DFT results

HSE06 hybrid DFT predicts that a (100) slab of BaCs2I4 (C2/m) (13.4 Å slab) has a calculated lowest direct bandgap of 4.702 eV.